{"formula": "Mn3Co4Pt", "sg": "P-4m2, #115", "xc": "GGA-PBEsol", "remark": "doubtful", "DOS near EF (about ±0.2 eV) [states/eV per atom]": 1.067, "spin polarisation of the electronic states near the Fermi level [%]": -42.08}
{"formula": "Hf3TiS8", "case": "isolated sheet, +3% in-plane biaxial strain", "xc": "HSE", "remark": "doubtful", "total energy per atom referenced to zero strain [meV atom⁻¹]": 20.10}
{"formula": "Si5C2Sn3", "sg": "Cm, #8", "case": "uniaxial strain ε = -1% along [010]", "xc": "GGA-PBEsol", "DOS near EF (about ±0.2 eV) [states/eV per atom]": 0.188}
{"formula": "C18H12N2S2", "sg": "C2, #5", "xc": "DFT-LDA", "computed Eg [eV]": 2.89}
{"formula": "Au6InSn2", "sg": "C2/m, #12", "xc": "HSE", "computed Eg [eV]": 0.00}
{"formula": "MgZr4N5", "sg": "Immm", "case": "+1.5% biaxial strain in the (001) plane", "xc": "AM05", "DOS near EF (about ±0.2 eV) [states/eV per atom]": 0.256}
{"formula": "YCr2AlO6", "sg": "R3", "case": "R3 order with 62% unlike pairs", "xc": "GGA-PBEsol", "remark": "not the ground state", "cell volume per atom [Å³/atom]": 10.2}
{"formula": "Hf2IrRhCo2Ga2", "sg": "P-4m2, #115", "xc": "r²SCAN", "ΔEf [eV/atom]": -0.73}
{"formula": "NbMoO5", "sg": "P4/nmm, #129", "xc": "HSE", "remark": "doubtful: a missing or small moment may come from starting with too little spin, or none", "computed Eg [eV]": 0.00}
{"formula": "MgCdZnHgSe4", "sg": "Pmm2, #25", "xc": "r²SCAN", "ΔEf [eV/atom]": -0.82}
{"formula": "ZnSc2SnN4", "sg": "Pm", "case": "on the lattice of ZnGa2SnN4", "xc": "r²SCAN", "hole conductivity effective mass (directional harmonic mean) [m_0]": 1.098}
{"formula": "BiAlO3", "sg": "Pcca", "xc": "GGA-PBEsol", "Debye temperature from elastic constants [K]": 368.9}
{"formula": "Mg2GaSbN4", "sg": "Pmc21", "xc": "r²SCAN", "remark": "doubtful", "hole conductivity effective mass (directional harmonic mean) [m_0]": 1.503}
{"formula": "CrZr2NbN4", "sg": "I-4m2, #119", "case": "ferromagnetically ordered", "xc": "OFR2", "remark": "doubtful: it includes the strain energy of another functional's geometry", "ΔEf [eV/atom]": -1.44}
{"formula": "Ti2ZrSeTe5", "sg": "P3m1, #156", "xc": "HSE06+D3(BJ)", "DOS near EF (about ±0.2 eV) [states/eV per atom]": 0.223}
{"formula": "La2Cr2CSi2", "sg": "I4/mmm, #139", "case": "at p = 6 GPa", "xc": "r²SCAN", "DOS near EF (about ±0.2 eV) [states/eV per atom]": 0.761}